First-principles data

GGA-PBEsol predicts that a random distribution of Sb on the Si sublattice of orthorhombic TiSi₂ in Fddd (Si-site fraction 18%, overall site fraction 11.9/100) has a typical Sb–Sb nearest-neighbor distance of 3.03 Å, a typical separation of Sb from its nearest Ti neighbour of 2.64 Å, a typical separation of Sb from its nearest Si neighbour of 2.67 Å, a typical Ti–Ti nearest-neighbor distance of 3.19 Å, a typical separation of Ti from its nearest Si neighbour of 2.55 Å and a typical Si–Si nearest-neighbor distance of 2.51 Å.